Simulation summary

DFT (r2SCAN) gives the Mn-Fe-Rh compound MnFe3Rh4 (Im-3m, cubic) a density of 9.68 g/cm³, an energy above competing phases of -4 meV/atom, a cohesive energy of 5.18 eV/atom and a states at Fermi level of 0.41 per eV per atom.